{"formula": "Au3TaSeS3", "sg": "#160", "xc": "rSCAN", "remark": "doubtful: it includes the strain energy of another functional's geometry", "formation energy [eV/atom]": -0.4}
{"formula": "Sr6Te4SSe", "sg": "#12", "xc": "HSE06", "formation energy [eV/atom]": -2.0}
{"formula": "RbCuCl3", "sg": "#140", "xc": "r²SCAN", "formation energy [eV/atom]": -1.4}
{"formula": "CdZn4Se4Te", "sg": "#44", "xc": "r²SCAN+D3(BJ)", "remark": "doubtful: it includes the strain energy of another functional's geometry", "formation energy [eV/atom]": -0.7}
{"formula": "Zr2GeSiO8", "sg": "#5", "xc": "GGA-PBEsol", "formation energy [eV/atom]": -2.8}
{"formula": "BaPdS2", "sg": "#63", "xc": "r²SCAN", "formation energy [eV/atom]": -1.5}
{"formula": "VPd7", "sg": "I4/mmm", "xc": "GGA-PBEsol", "formation energy [eV/atom]": -0.2}
{"formula": "Ti3VPd8", "sg": "#12", "xc": "SevenNet-0 (machine-learned potential)", "formation energy [eV/atom]": -0.6}